trigonal InAl2P2As [P3m1, no. 156], Ge substitutional on P (Ge(P)) (next to 4 Al), substituted fraction x = 1/8 by WC -> theoretical width of the largest electronic gap close to E_F 0.710 eV, theoretical energy separation between the highest filled and lowest empty states 0.000 eV
hexagonal TiMoTe4 [P-6m2, no. 187], vanadium substitutional on Ti, with 25% vanadium by DFT (LDA) -> DOS within ~0.4 eV of E_F 0.457 states/eV per atom, spin polarisation of the electronic states near the Fermi level 14.64 %, total spin magnetic moment of the cell 1.421 Bohr magnetons, largest atomic spin magnetic moment 0.958 Bohr magnetons
SnHfO3 [R-3], sheet, 1 layer by r²SCAN+rVV10 -> hole effective mass (harmonic mean over directions) 1.646 m₀
tetragonal InH2F [P4/mmm, no. 123] by optB88-vdW -> DOS within ~0.4 eV of E_F 0.053 states/eV per atom
Ta2NbN3 [P-6] by DFT (LDA) -> a 5.165 Å, unit-cell parameter c 2.880 Å
monoclinic Cu2In2STe3 [C2, no. 5] by DFT-PBE -> mean interatomic distance between tellurium and its 4 nearest neighbouring atoms 2.728 Å
monoclinic Ag6NbVO8 [C2, no. 5] by PW91 -> CBM effective mass 1.39 m₀
hexagonal SnSSe [P6_3mc, no. 186], 2D slab, 3-layer stack by PBE+D3(BJ) -> theoretical smallest direct gap 0.803 eV
rhombohedral CdZnO2 [R-3m, no. 166] by DFT-PBEsol (remark: doubtful: the average over energy may be far from the value at the Fermi level itself, and can even change the other way) -> DOS within ~0.4 eV of E_F 0.023 states/eV per atom
tetragonal HfTiC2 [P4/mmm, no. 123] by PET-MAD-S 1.6 (machine-learned potential) -> lowest zone-center optical phonon frequency (negative if imaginary) 204.7 1/cm
Si2CGe [P3m1], neutral Ge-on-Si antisite (site 1 of 6), 36-atom cell by DFT (LDA) -> DOS within ~0.4 eV of E_F 0.221 states/eV per atom
rhombohedral Sc2InGaO6 [R3, no. 146] by DFT-PBEsol -> ΔH_f -2.65 eV/atom
monoclinic Pt9AuHg2P2 [Cm, no. 8], two solute atoms near each other by DFT (r2SCAN) -> minimum distance between the two gold atoms 2.901 Å
cristobalite-type germanium dioxide (001) [P4_12_12, no. 92], t_film = 9.1 Å by DFT-PBE -> surface energy γ 1.36 J m-2
rhombohedral Zr2IrAuSn2 (11-20) [R3m, no. 160], t_film = 9.0 Å by r²SCAN+D3(BJ)-ATM -> work function φ 4.20 eV
Zr3CN2 [P-1], neutral N vacancy (site 3 of 3), 24-atom cell, from the pure elements by PET-MAD-S 1.6 (machine-learned potential) -> formation energy E_f 3.49 eV
titanium monosilicide, thin (001)-oriented layer, thickness t ≈ 10 Å by DFT-PBEsol -> DOS within ~0.2 eV of E_F 0.859 states/eV per atom
tetragonal W2Ni [I4/mmm, no. 139] by RPBE -> ΔH_f 0.28 eV/atom
spinel zinc indate, neutral Zn-on-In antisite defect (Zn(In)), 28-atom cell, μ_i = μ_i(pure element) by DFT-PBE -> formation energy E_f 2.12 eV
Al4TeSeS2, 2D slab by DFT (r2SCAN) -> a 3.757 Å, b lattice parameter 6.458 Å, nearest-neighbor distance averaged over all atoms 2.378 Å, distance between the outermost atomic planes 5.116 Å, mean interatomic distance between sulfur and its 3 nearest neighbouring atoms 2.334 Å
tetragonal InGaAl2N4 [P-42m, no. 111], Ti substitutional on Ga (Ti(Ga)), substituted fraction x = 1/4 by DFT (r2SCAN) -> total spin magnetic moment of the cell 0.926 Bohr magnetons, largest atomic spin magnetic moment 0.801 Bohr magnetons
Li2CuO2 [Immm], (010) surface, 5.5 Å film by DFT-PBE -> work function φ 3.13 eV
rock-salt aluminum arsenide (001) [Fm-3m, no. 225], t_film = 10.5 Å by r²SCAN+D4 -> work function φ 4.96 eV
rhombohedral IGZO [R3m, no. 160], Cd substitutional on Ga (Cd(Ga)), substituted fraction x = 1/4 by SevenNet-l3i5 (machine-learned potential) -> ΔE_sub 3.38 eV
brookite (titanium dioxide), Sb substitutional on Ti (Sb(Ti)), substituted fraction x = 1/16 by MACE-MPA-0 (machine-learned potential) -> ΔE_sub 5.43 eV
CsKHCl [P4mm], neutral Cs vacancy, 32-atom cell by PBEsol+D3(BJ) -> total spin magnetic moment of the cell 1 Bohr magnetons, largest atomic spin magnetic moment 0.155 Bohr magnetons
orthorhombic AgCu2Sn [Pmm2, no. 25], Zn substitutional on Sn (Zn(Sn)) (site 2 of 2), with 25% zinc by WC -> DOS within ~0.4 eV of E_F 0.277 states/eV per atom
triclinic Cd8Zn4SeS7Te4 [P1, no. 1] by Stillinger-Weber (force field) -> average volume per atom 26.1 A^3/atom
cubic aluminum nitride [F-43m, no. 216] by PBE+D2 -> theoretical VBM–CBM gap 3.32 eV; vs experiment: band gap 5.34 eV (zinc blende, indirect)
V2CO [R-3m], (11-20) surface, 7.3 Å film by PET-OMat-S (machine-learned potential) -> surface energy γ 2.00 J m-2
rhombohedral Sb3AsSe3 [R3m, no. 160], S substitutional on As (S(As)), substituted fraction x = 1/4 by r²SCANh (remark: doubtful) -> theoretical width of the largest electronic gap close to E_F 1.020 eV
rhombohedral InGaAl2Se6 [R3, no. 146], neutral vacancy on the Se sublattice (V(Se)) (site 1 of 2), cell size N_atoms = 30 by HSE06@PBE -> theoretical width of the largest electronic gap close to E_F 1.243 eV, theoretical energy separation between the highest filled and lowest empty states 1.243 eV